Task: estimate the ωB97M-V//r2SCAN+rVV10 with a CCSD(T) cluster correction result for the ligand transfer F* + BBr3 → Br* + BFBr2, which hands Br to a top Si atom (originally bonded to 3 O and 1 F) on α-cristobalite SiO2(101) with 4.9 F atoms per nm² (1.63 nm² surface cell) (remark: r2SCAN+rVV10 missed its lab check on barriers).
Answer: activation barrier (from the adsorbed state) 1.59 eV, transition-state energy (relative to the separated reactants) 1.21 eV, reverse barrier (from the adsorbed products) 1.59 eV and overall barrier (largest rise from any state to a later one, desorption included) 1.59 eV

Task: estimate the harmonic transition-state theory on optB88-vdW//rev-vdW-DF2 result for the reaction Co(iPr-amd)* + H* → Co* + HiPr-amd* on Si-terminated CoSi2(111) (HiPr-amd: N,N'-diisopropylacetamidine, iPr-amd: N,N'-diisopropylacetamidinate) (remark: the same calculation in rev-vdW-DF2 missed its lab check on barriers; the saddle is only one stage's, and another may be higher; DFT didn't follow the whole path).
Answer: log10 of the forward rate constant in s⁻¹ (200 °C, per site at unit coverages) 2.2, log10 of the forward rate constant in s⁻¹ (300 °C, per site at unit coverages) 4.1, log10 of the forward rate constant in s⁻¹ (400 °C, per site at unit coverages) 5.4 and log10 of the backward rate constant in s⁻¹ (300 °C, per site at unit coverages) 9.8